Hf3Ti2S4Se6 (Cm, no. 8), freestanding sheet, 1 ML by r²SCAN+D3(BJ) → cleavage energy 0.36 J m⁻²
GeSi11 (R3, no. 146) by HSE06 hybrid DFT → calculated max. energy gap near E_F 0.947 eV, calculated energy separation between the highest filled and lowest empty states 0.947 eV
GeBi4Te7 (P-3m1, no. 164), Mo substitutional on Ge, 1 out of 4 by r2SCAN meta-GGA (remark: doubtful: the moment doesn't fit the electron count, so bands are partly filled on this k-mesh) → cell spin magnetic moment 3.772 μ_B, highest spin moment of any atom 2.669 μ_B
In2TeS (Ima2, no. 46) by GGA-PBEsol (remark: doubtful: the cell and its end members may not have kept one structure) → enthalpy of mixing ΔH_mix from the I4/mcm end members InTe and InS 25.95 meV/atom
KLiMnCl6 (P312, no. 149), (11-20) facet, 9.3 Å thick film by HSE06 hybrid DFT → ⟨d_NN⟩ 2.322 angstrom, z_max − z_min of the slab's atomic positions 9.357 angstrom, minimum atomic pair distance r_min 2.145 angstrom
V4Ru4Ni5 (I4/m), (101) surface, 10.4 Å film by r2SCAN meta-GGA → ⟨d_NN⟩ 2.366 angstrom, z_max − z_min of the slab's atomic positions 9.693 angstrom, minimum atomic pair distance r_min 2.208 angstrom
In6GaAs6Sb (P1, no. 1) by HSE06 hybrid DFT → calculated max. energy gap near E_F 0.277 eV, calculated energy separation between the highest filled and lowest empty states 0.277 eV
TiCoGe2 (P4/nmm, no. 129), (100) facet, 3.7 Å thick film by PBEsol+DMFT → largest long-lived d-shell local moment in the paramagnetic state 0.123 μ_B, maximum short-time (τ = 0) d-shell moment 1.619 μ_B, quasiparticle mass renormalization 1.224
L10 AuCu by r²SCAN+rVV10 → mean density of states in a window of roughly ±0.4 eV centred on E_F 0.280 states/eV per atom
zincblende CdSe (F-43m, no. 216), (110) facet, 8.6 Å thick film by r2SCAN meta-GGA → ⟨d_NN⟩ 2.605 angstrom, z_max − z_min of the slab's atomic positions 6.934 angstrom, minimum atomic pair distance r_min 2.596 angstrom
CdS (R3m, no. 160), (11-20) facet, 10.3 Å thick film by GGA-PBEsol → calculated smallest valence-to-conduction band gap at the same k-point 1.665 eV; vs experiment: bulk CdS (P63mc): band gap = 2.4 eV (295 K)
InGaAs2 (R3, no. 146), neutral missing In atom (site 2 of 2), 32-atom supercell, referenced to the pure elements by SevenNet-l3i5 (machine-learned potential) → E_form 1.55 eV